Crystal  Space group  System  Theory  Remark  Result
(3NH2 + NH3)/AlN(0001) with one adsorbate on each top-layer Al  -  Cl atom (bonded to B; accepting 2 H bonds from N; one of 3 alike) of intact adsorbed BCl3, coverage 1.00 per nm²  r2SCAN+rVV10  the slab has an unscreened polarization field  bond length Cl-B 1.86 Å; shortest hydrogen-bond length from H to its acceptor (accepted from N) 2.26 Å; height above the adsorbate-free surface's top heavy atom 2.5 Å
hexagonal La2O3  P-3m1  complex of an O vacancy and an O vacancy, charge +1, spin 1/2, on the O site with 6 La at a mean 2.73 Å and the O site with 4 La at a mean 2.39 Å, about Cs symmetry  r2SCAN on HSE06 geometries  -  net spin on all the La atoms 0.74 electrons; net spin on all the O atoms 0.26 electrons
Br⁻ + SiHClI⁺ ion-pair channel of gas-phase SiHClBrI under electron impact  -  -  r2SCAN-D4//ωB97X-D3(BJ)  not checked against measurements  thermochemical threshold energy at 0 K 8.12 eV
HF-induced splitting of Si(OSiH3)3-OH (SiO2 model cluster) at its Si–O bond under aqueous conditions  -  3 further explicit waters, etchant at 1 mol/L, associative path  B3LYP-D4/C-PCM  this method missed its lab check  Gibbs energy rise at 25 °C (between the two points that set ωB97M-V's barrier) 69.4 kJ/mol
L12 Al3Sc Σ5 (310)[001] symmetric tilt boundary with Si replacing Sc  -  1.89 solute atoms per nm²  LAK + Landauer transport  the same calculation in r2SCAN missed its lab check on pure metals' clean boundaries; the solute changed the boundary's structure; may not be converged  specific resistance added to the clean boundary's 0.090 fΩ m²; specific resistance 1.90 fΩ m²; mean electron reflection probability 52.3 %; Landauer conductance per area 0.2752 ×10¹⁵ S/m²
amorphous form of InGaZnO4  -  Ga atom (bonded to 4 O; 2.43 Å from the defect) at an O vacancy (charge +2; the missing O was bonded to 1 In, 1 Ga and 1 Zn; nearest metals In at 2.2 Å, Ga at 2.4 Å, Zn at 2.7 Å, Zn at 2.8 Å and In at 3.2 Å)  r2SCAN  such values missed their lab check; a learned potential made the glass  quadrupole coupling C_Q of ⁷¹Ga -20.6 MHz; field-gradient asymmetry η 0.73
copper replacing one molybdenum atom 4.6 Å below the tetragonal MoSi2(110) surface terminated by molybdenum and silicon  -  -  rev-vdW-DF2  -  height of Cu above the clean surface's top atoms -4.42 Å; displacement of Cu from the lattice site 0.14 Å; distance from Cu to the nearest Si 2.58 Å; distance from Cu to the nearest Mo 3.10 Å; Bader charge of Cu -0.03 e; largest displacement of a host atom 0.07 Å
LaRh6Ge4  P-6m2  r2SCAN structure  HSE06 + Boltzmann transport with a constant mean free path  not checked against measurements  transverse orbital magnetoresistance Δρ/ρ (averaged over three axes, with field times mean free path at 100 T nm) 1.1 %; transverse orbital magnetoresistance Δρ/ρ (averaged over three axes, with field times mean free path at 1000 T nm) 35 %; longitudinal orbital magnetoresistance Δρ/ρ (averaged over three axes, with field times mean free path at 100 T nm) 0.31 %; longitudinal orbital magnetoresistance Δρ/ρ (averaged over three axes, with field times mean free path at 1000 T nm) 9.1 %
tetragonal La3Cu4P4O2  I4/mmm  r2SCAN structure  r2SCAN  -  product ρλ of resistivity and mean free path (constant mean free path, along a) 24.2 ×10⁻¹⁶ Ω m²; product ρλ of resistivity and mean free path (constant mean free path, along c) 138 ×10⁻¹⁶ Ω m²; product ρλ of resistivity and mean free path (constant mean free path, from the conductivity's mean over directions) 33.3 ×10⁻¹⁶ Ω m²
Al3Ti  I4/mmm  0.2 at.% excess Al, D022 structure  PBEsol + transition-state theory with r2SCAN vibrations  the same calculation in r2SCAN missed its lab check on diffusion in compounds; a lower path may exist  Arrhenius activation energy at 300 °C of the net-transport (not tracer) diffusivity of Ti (along c) 4.59 eV; log10 of the net-transport (not tracer) diffusivity of Ti in cm²/s at 100 °C (along c) -63.5; log10 of the net-transport (not tracer) diffusivity of Ti in cm²/s at 300 °C (along c) -41.9; log10 of the net-transport (not tracer) diffusivity of Ti in cm²/s at 400 °C (along c) -35.9
amorphous InGaO_x (In/Ga = 1/5)  -  H atom (neighbours Ga at 1.96 Å (which has 4 O); nearest O at 2.62 and 2.63 Å; H at 0.884 Å) at an O vacancy holding two H (charge +1; as H2; the missing O was bonded to 3 Ga; nearest metals Ga at 2.2 Å, Ga at 2.2 Å, Ga at 2.5 Å, In at 3.5 Å and Ga at 3.7 Å)  r2SCAN  not checked against measurements; a learned potential made the glass; it may ionize in a larger cell; this form is never the stable one in HSE06  isotropic ¹H hyperfine coupling 159 MHz; principal ¹H hyperfine value (smallest in size) 144 MHz; principal ¹H hyperfine value (middle in size) 146 MHz; principal ¹H hyperfine value (largest in size) 186 MHz
orthorhombic LuIrGe  Pnma  r2SCAN structure, axes b < a < c  PBEsol  -  mean Fermi velocity 4.00 ×10⁵ m/s
amorphous In-Ga-Zn oxide (In:Ga:Zn = 2:2:1)  -  O atom (bonded to 1 In, 1 Ga and 1 Zn; to 1 In, 1 Ga and 2 Zn without the defect; 3.99 Å from the defect) at interstitial H (charge +1; as a hydroxyl; nearest metals In at 2.4 Å, In at 2.6 Å, Ga at 2.7 Å, In at 3.1 Å and In at 3.3 Å)  r2SCAN  such values missed their lab check; a learned potential made the glass; includes a lasting rearrangement of the glass  quadrupole coupling C_Q of ¹⁷O 3.36 MHz; field-gradient asymmetry η 0.79
alpha-Si3N4  P31c  Ta atom occupying a Si lattice site, on the 6c site with 4 N neighbours at a mean 1.74 Å  G₀W₀@r2SCAN + r2SCAN relaxation energies  spin-orbit coupling matters here, and is left out; less sure for a partly filled d or f shell; a charge may not be stable; an unsure finite-size correction; the carriers may be the host's own; the host's gap may be too narrow; not converged with the cell's size; not checked against measurements  transition level above valence band (-3/-4) 6.30 eV
atomic Cu adsorbed on Al-terminated θ-CuAl2(001) precovered with 5.5 Cl per nm²  -  1.46 nm² cell  rev-vdW-DF2  the surface itself rearranges; an adsorbed atom has sunk below the surface  net Bader charge on the adsorbate -1.61 e; work function change on adsorption 0.04 eV; highest harmonic wavenumber of the adsorbate 209 cm-1
CHCHC(C(C)(CH))CHCHC adsorbed on Ru(10-11)  -  -  rev-vdW-DF2  this method missed its lab check  formation energy (against CH4(g) and H2(g)) 7.62 eV
B at the Σ13 symmetric tilt grain boundary of bcc Mo with boundary plane (510) and tilt axis [001]  -  most stable site, one solute atom per 0.76 nm²  r2SCAN  -  shortest B-Mo distance from the solute 2.32 Å; Bader charge of the B solute -1.14 e; Voronoi volume of the B solute 10.9 Å³
alpha-quartz SiO2  P3_221  Si self-interstitial, charge +2, C1 symmetry  RPBE at r2SCAN's lattice  further local modes may be missing  bond length Si-O (the shortest at the defect) 1.637 Å
WBr2 + O channel of gas-phase WOBr2 dissociation  -  -  ωB97M-V//ωB97X-D3(BJ)  not checked against measurements; a ground state's spin is unsure  bond dissociation energy at 0 K 7.57 eV
baddeleyite (ZrO2)  -  complex of an O vacancy and a Zr vacancy, charge -3, spin 1/2, on the O site with 3 Zr at a mean 2.09 Å, about C1 symmetry, nucleus: O with 4 Zr at 2.11 to 2.30 Å, 2.11 Å from the atom with the most spin  HSE06  -  principal ¹⁷O hyperfine value (smallest in size) -1.53 MHz; principal ¹⁷O hyperfine value (middle in size) -1.71 MHz; principal ¹⁷O hyperfine value (largest in size) -7.20 MHz; core-polarization part of the isotropic ¹⁷O hyperfine coupling 0.83 MHz
bare TiN(100)  -  reaction AlMe2(OiPr) → C5H12AlO* + H* (by C-H scission, on the surface's metal atoms; AlMe2(OiPr) = isopropoxodimethylaluminium), 1.16 nm² cell, gas at 10 Pa  transition-state theory on optB88-vdW//r2SCAN+rVV10  r2SCAN+rVV10 missed its lab check on sticking probabilities  Arrhenius activation energy of the reaction from the adsorbed state (250 °C) 1.80 eV; log10 of the rate constant of the reaction from the adsorbed state in s⁻¹ (250 °C) -4.7; log10 of the reverse rate constant in s⁻¹ (250 °C) 5.4; log10 of the reaction probability per collision (250 °C) -0.5
O vacancy holding two H in amorphous In-Ga-Zn oxide (In:Ga:Zn = 5:1:6)  -  mean over sites  HSE06  a learned potential made the glass; not checked against measurements  lowest single-hop barrier (charge 0, H moves among the metals) 0.70 eV
the gas-phase dissociative electron attachment e⁻ + Ta(NtBu)F3 → Ta(NtBu)F2⁻ + F  -  -  B2GP-PLYP-D3(BJ)//ωB97X-D3(BJ)  not checked against measurements  thermochemical threshold energy at 0 K 5.09 eV
cubic Ta  Im-3m  H(i) migration  RPBE on rescaled r2SCAN geometries  the same calculation in r2SCAN missed its lab check on activation energies  migration barrier for diffusion in three dimensions (without zero-point energy) 0.18 eV; migration barrier for diffusion in three dimensions (with zero-point energy from r2SCAN) 0.14 eV